Computed values

InAl2 [R-3m]; HSE12s (remark: doubtful); mean Fermi velocity 11.46 10⁵ m/s
LiYAuGa [F-43m]; r2SCAN (remark: doubtful); mean Fermi velocity 6.836 10⁵ m/s
TaAgGa2 [P4/mmm]; PBEsol (remark: doubtful); mean Fermi velocity 6.222 10⁵ m/s
trigonal BaSi2 [P-3m1], at 4 GPa; OFR2; mean Fermi velocity 5.627 10⁵ m/s
Heusler ZrPd2Al [Fm-3m], biaxially strained by +2% in the (001) plane; HSE06; mean Fermi velocity 4.909 10⁵ m/s; energy relative to the unstrained cell 4.247 meV/atom; mean in-plane stress, positive in tension 2.175 GPa
Ti [P6/mmm], +2.4% uniaxial strain along [1-100]; vdW-DF-cx; mean Fermi velocity 2.035 10⁵ m/s
PtCd3 [P4/mmm], at the lattice parameters of PtAu3; r2SCAN (remark: doubtful); mean Fermi velocity 9.046 10⁵ m/s
Tl2Se [P-3m1], at the lattice parameters of In2Se; LDA (remark: doubtful); mean Fermi velocity 8.167 10⁵ m/s
Cu3Au-type PdCu3; WC (remark: doubtful); mean Fermi velocity 6.163 10⁵ m/s
Nb2MoAu [Fm-3m]; PBEsol; mean Fermi velocity 3.370 10⁵ m/s; Drude plasma energy (mean over directions) 4.701 eV; resistivity times mean free path, ρλ (mean over directions) 9.218 10⁻¹⁶ Ω m²
TiRuNiZn [Pmmm], at the lattice parameters of ScRuNiZn; vdW-DF; mean Fermi velocity 3.338 10⁵ m/s; largest spin moment on one atom 0.000 μB
hcp Rh [P63/mmc]; PBEsol (remark: doubtful); mean Fermi velocity 3.893 10⁵ m/s
MgTiPt2 [P4/mmm]; r2SCAN (remark: doubtful); mean Fermi velocity 5.520 10⁵ m/s
YAu [P6_3/mmc]; r2SCAN (remark: doubtful); mean Fermi velocity 5.544 10⁵ m/s
SrHfAu2 [P4/mmm]; WC (remark: doubtful); mean Fermi velocity 3.781 10⁵ m/s
CaLaCoCu [Amm2]; r2SCAN (remark: doubtful); mean Fermi velocity 3.033 10⁵ m/s
Ni2CuGa [P4/mmm]; HSE12s (remark: doubtful); mean Fermi velocity 5.896 10⁵ m/s
Cu3Au-type TiPt3; WC+SOC; mean Fermi velocity 2.260 10⁵ m/s
Ba2SrNa [F-43m], at the lattice parameters of Ba2SrCa; HSE06 (remark: doubtful); mean Fermi velocity 3.141 10⁵ m/s
ordered Ba0.75Ca0.25 [P4/mmm]; r2SCAN-L (remark: doubtful); mean Fermi velocity 1.836 10⁵ m/s
Sr2CuGa [R3m]; HSE06 (remark: doubtful); mean Fermi velocity 3.758 10⁵ m/s
PtZn2 [I4/mmm], on the lattice of PtAu2; SCAN (remark: doubtful); mean Fermi velocity 9.433 10⁵ m/s
WRu3 [P4/mmm]; r2SCAN+SOC (remark: doubtful); mean Fermi velocity 4.643 10⁵ m/s
BaSr2Cu [P4mm]; r2SCAN (remark: doubtful); mean Fermi velocity 2.813 10⁵ m/s
Au2AgAl [P4/mmm]; MS1 (remark: doubtful); mean Fermi velocity 9.802 10⁵ m/s
SrPtZn [P-6m2]; r2SCAN (remark: doubtful); mean Fermi velocity 6.632 10⁵ m/s
ordered AgSi0.5Sn0.5 [P4/mmm]; SCAN+rVV10 (remark: doubtful); mean Fermi velocity 11.52 10⁵ m/s
Hf2NbIn [P4/mmm]; HSE06 (remark: doubtful); mean Fermi velocity 4.843 10⁵ m/s
NiAu3 [I4/mmm]; HSE06 (remark: doubtful); mean Fermi velocity 9.098 10⁵ m/s
Zr2AgCd [P4/mmm], at the lattice parameters of Zr2AgZn; HSE06; mean Fermi velocity 3.747 10⁵ m/s
AgSn [P4/nmm]; HSE03+SOC (remark: doubtful); mean Fermi velocity 9.521 10⁵ m/s
VRh2Pt [P4/mmm]; PBEsol; mean Fermi velocity 3.042 10⁵ m/s; shear modulus (Hill average) 164.1 GPa; Young's modulus (Hill average) 413.8 GPa; elastic constant C11 452.4 GPa; elastic constant C12 198.4 GPa; elastic constant C13 208.7 GPa